| Compound | Symmetry | System | Method | Smallest eigenvalue of the on-site force-constant matrix of H [eV/Å²] | Middle eigenvalue of the on-site force-constant matrix of H [eV/Å²] | on-site force constant of H along the stiffest direction [eV/Å²] |
|---|---|---|---|---|---|---|
| monoclinic HfO2 | P21/c | H on O's site, threefold O site, charge +1 | DFT-PBEsol | 1.8 | 4.5 | 6.9 |